{"compound": "La4Bi2O9", "space_group": "P1", "method": "G0W0@r2SCAN (with r2SCAN's spin-orbit coupling added)", "calculated direct bandgap E_g,dir (G0W0 with SOC) [eV]": 4.20, "calculated energy difference between the lowest direct and fundamental quasiparticle gaps (G₀W₀ including spin–orbit coupling) [eV]": 0.18}
{"compound": "Tl2Ag2GeTe4", "space_group": "Fmm2", "method": "G0W0@r2SCAN (with r2SCAN's spin-orbit coupling added)", "calculated direct bandgap E_g,dir (G0W0 with SOC) [eV]": 0.81, "calculated energy difference between the lowest direct and fundamental quasiparticle gaps (G₀W₀ including spin–orbit coupling) [eV]": 0.20}
{"compound": "Tl2SiS3", "space_group": "P-1", "method": "G0W0@r2SCAN (with r2SCAN's spin-orbit coupling added)", "calculated direct bandgap E_g,dir (G0W0 with SOC) [eV]": 3.09, "calculated energy difference between the lowest direct and fundamental quasiparticle gaps (G₀W₀ including spin–orbit coupling) [eV]": 0.10}
{"compound": "LiCaBi", "space_group": "Pnma", "method": "G0W0@r2SCAN (with r2SCAN's spin-orbit coupling added)", "calculated direct bandgap E_g,dir (G0W0 with SOC) [eV]": 1.00, "calculated energy difference between the lowest direct and fundamental quasiparticle gaps (G₀W₀ including spin–orbit coupling) [eV]": 0.01}